RuNF2 [P21/c] by r2SCAN+rVV10 -> volume per atom 11.4 Å^3/atom
Rb₂NaScBr₆ [Fm3̄m] by r2SCAN+rVV10 -> modulus of rigidity (G) 12 GPa, Young's modulus E 31 GPa